rhombohedral Al2 C3 V5 (#166) was studied in r²SCAN, where its V 3d orbital occupancy per atom equals 3.9, its normalized first moment of the occupied V 3d projected density of states about E_F equals -2.90 eV, its Al 3p orbital occupancy per atom equals 2.3, its normalized first moment of the occupied Al 3p projected density of states about E_F equals -3.50 eV, its C 2p orbital occupancy per atom equals 3.3 and its normalized first moment of the occupied C 2p projected density of states about E_F equals -4.74 eV.

Within r²SCAN+U, monoclinic Cr1 O4 Sn1 (#14) is found to have a net spin moment of 0.33 μ_B/atom.